First-principles data

formula  space group  system  method  remark  result
fcc Rh  -  substitutional vanadium, 12.5% V  vdW-DF3-opt2  -  near-Fermi-level density of states (DOS, window half-width ≈ 0.4 eV) 1.103 states/eV per atom
Mg₃Cd₂HgS₆  Cm  neutral sulfur vacancy (site 2 of 6), 36-atom cell  MGGAC  -  computed largest energy gap near the Fermi level 2.810 eV; computed energy of the lowest unoccupied state relative to the highest occupied state 2.810 eV
Ta4Rh  -  (110) film, about 10 Å thick ({310} on the underlying cubic axes), with Nb for the outermost Ta  TASK  -  near-Fermi-level density of states (DOS, window half-width ≈ 0.2 eV) 1.071 states/eV per atom
RhAu₃Cu₄  C2/m  (100) slab, 6.0 Å film  HSE06  doubtful: it includes the strain energy of another functional's geometry  surface energy per unit area 1.40 J m⁻²
Pb4Sb2O  I4mm  -  r²SCAN  -  near-Fermi-level density of states (DOS, window half-width ≈ 0.4 eV) 0.172 states/eV per atom
Cu₃AgPb₂Te₆  P1  -  HSE06  doubtful: it includes the strain energy of another functional's geometry  Cu₂PbTe₃–Ag₂PbTe₃ mixing energy (Imm2 endmembers as reference) 1.799 meV/atom
NiV₂S₄  C2/m  -  HSE06  doubtful: it includes the strain energy of another functional's geometry  formation energy per atom -0.90 eV per atom
Ta₂W₂S₇Se  Cm  antimony dopant on a sulfur site (site 7 of 7), 1 in 21  r2SCAN+D3(BJ)  -  unit-cell parameter a 15.60 Å; lattice parameter b 3.263 Å; lattice parameter c 11.30 Å; ⟨dNN⟩ (dopant site, 3-fold coordination) 2.807 Å; ΔV_atom/V_atom 1.564 %
MnCo₃  P6̄m2  (112̄0) slab, 6.1 Å film  PBEsol  -  mean nearest-neighbour (NN) spacing 2.356 Å; geometric slab thickness excluding atomic radii 5.720 Å; shortest interatomic distance 2.310 Å
Ag₅Cu₄  Fmm2  (010) slab, 5.9 Å film  r2SCAN+SOC  doubtful: it includes the strain energy of another functional's geometry  surface energy per unit area 1.09 J m⁻²
Ag₄Cu  P4/mmm  (110) slab, 6.1 Å film  LDA  -  computed electronic band gap 0.00 eV
BaIr₂B₂  I4/mmm  (101) slab, 3.7 Å film  PBEsol+SOC  -  electron work function 4.37 eV
Cs₆AlSb₃  P2₁/m  (010) slab, 6.4 Å film  PBEsol  -  ionization potential (IP) 1.81 eV
Ga₂Ge₂O₇  P2₁/c  (010) slab, 4.9 Å film  r²SCAN  -  surface energy per unit area 0.85 J m⁻²
IrCo  I41/amd  -  TM  -  net magnetization 0.50 μ_B/atom
La₂GaTe  R3̄m  (112̄0) slab, 4.3 Å film  r²SCAN  -  electron work function 2.92 eV